Simulation summary

orthorhombic molybdenum diphosphide(010) surface (Cmc2_1, no. 36), 11.1 Å thick film; DFT-PBE; workfunction: 4.8 eV
rhombohedral BiSbTe3 (R3m, no. 160), two-dimensional crystal, 3 monolayers; HSE06@PBE (remark: doubtful); conduction band minimum below the vacuum level: 4.3 eV
rhombohedral ordered PbS0.8Se0.2(11-20) surface (R-3m, no. 166), 6.4 Å thick film; DFT-PBE; workfunction: 4.1 eV
tetragonal tin diselenide(110) surface (I-42d, no. 122), 17.8 Å thick film; DFT-PBE; γ_surf: 0.4 J/m^2
orthorhombic tantalum pentoxide(010) surface (Pmmn, no. 59), 13.1 Å thick film; SevenNet-0 (machine-learned potential); γ_surf: 0.6 J/m^2
rhombohedral manganese(II) oxide (R-3m, no. 166); LAK; maximum local spin moment: 4.450 Bohr magnetons; vs experiment: ordered moment 4.7 μB (NaCl type, rhombohedrally distorted, for Mn)
Ga3AsP2 (Cmc21), (100) surface, 11.6 Å film; HSE06@PBE; ionization energy: 5.7 eV
monoclinic ordered Ge0.75Si0.25 (Cm, no. 8), neutral Ge vacancy (site 6 of 9), Ge-rich limit, 36-atom supercell; DFT (LDA) (remark: doubtful: it includes the strain energy of another functional's geometry); defect formation energy: 2.3 eV
trigonal CGe5 (P3m1, no. 156); DFT-r2SCAN; unit cell dimension a: 3.780 Å; unit-cell edge length c: 9.322 Å
NiAs-type CuSn(10-10) surface, 14.1 Å thick film; PBE+D3(BJ); density of states within about 0.2 eV of the Fermi energy: 0.415 states/eV per atom
monoclinic strontium titanate (Pm, no. 6), substitutional Fe on the Ti site, substituted fraction x = 1/6; DFT-PBE (remark: doubtful); total magnetic moment per cell: 2 Bohr magnetons; maximum local spin moment: 1.709 Bohr magnetons
Sc2SeTe2 (P-6m2), (11-20) surface, 6.5 Å film; DFT-PBEsol; density of states within about 0.2 eV of the Fermi energy: 0.374 states/eV per atom
zinc blende niobium nitride(110) surface, 10.1 Å thick film; DFT (LDA); workfunction: 4.4 eV; vs experiment: NbN (phase not stated): work function 3.92 eV
double perovskite cesium silver indium bromide (Fm-3m, no. 225), neutral In vacancy, supercell of 40 atoms; DFT-PBEsol (remark: doubtful: the moment doesn't fit the electron count, so bands are partly filled on this k-mesh); total magnetic moment per cell: 1.749 Bohr magnetons; maximum local spin moment: 0.127 Bohr magnetons
CoNiGeSi (P21), (001) surface, 13.8 Å film; DFT (LDA); density of states within about 0.2 eV of the Fermi energy: 0.495 states/eV per atom
tetragonal Pd2Pt (I4/mmm, no. 139); DFT-PBEsol; density of states within about 0.2 eV of the Fermi energy: 2.101 states/eV per atom; average electron speed at the Fermi level: 2.878 10⁵ m/s
BrCl3Cr4O4, two-dimensional crystal; HSEsol; theoretical E_gap: 3.2 eV
trigonal Al6AsP2Sb3 (P31m, no. 157); DFT-r2SCAN; K_0: 67 GPa
tetragonal GeLaPt(110) surface (I4_1md, no. 109), 4.6 Å thick film; DFT-PBEsol; workfunction: 3.1 eV
TlYS2 (R-3m), neutral Y-on-Tl antisite, 28-atom cell, from the pure elements; DFT-r2SCAN; defect formation energy: -0.1 eV
Ge3C (R3m), Sb substituting for Ge (next to 3 C), 1 in 21; DFT (LDA); ΔE_sub: 0.6 eV
Cu3CdAl8 (Cmmm), Au substituting for Cu (site 2 of 2), 1 in 6; RPBE; density of states within about 0.4 eV of the Fermi energy: 0.267 states/eV per atom
Br5Cd4Cl2I, two-dimensional crystal; DFT-r2SCAN (remark: doubtful); ionization energy: 7.2 eV
monoclinic S8Sn3Zr (P2/m, no. 10), two-dimensional crystal, 1 layer thick; PBE+D3(BJ); ionization energy: 6.6 eV
orthorhombic ordered W0.25Mo0.75(010) surface (Immm, no. 71), 4.4 Å thick film; DFT-PBE (remark: doubtful: it includes the strain energy of another functional's geometry); γ_surf: 3.0 J/m^2
Rb2SnO2 (P212121), (100) surface, 5.9 Å film; DFT-PBE; conduction band minimum below the vacuum level: 1.0 eV
MgAl5, (010) film, about 7 Å thick ({110} on the underlying cubic axes), with Zn for the outermost Al; DFT-PBEsol; workfunction: 4.0 eV
SnGe3O8 (P2), neutral O vacancy (site 3 of 4), 24-atom cell; DFT-r2SCAN; average outward movement of the atoms coordinating the defect site: -0.068 Å; largest displacement of a host atom: 0.266 Å
PtS2, neutral Pt vacancy in a sheet, under +2% of biaxial strain in its plane, 36-atom cell; HSE06@PBE; conduction band minimum below the vacuum level: 4.8 eV
rhombohedral BrHg2P (R3m, no. 160); DFT-PBE; unit cell dimension a: 4.396 Å; unit-cell edge length c: 22.80 Å
HfSnGeSiO8 (Imm2); DFT-PBEsol; ΔE_f: -2.3 eV atom⁻¹
orthorhombic ordered Si0.5Ge0.5(001) surface (Pmma, no. 51), 16.5 Å film with H-terminated surfaces; DFT (LDA); ionization energy: 4.7 eV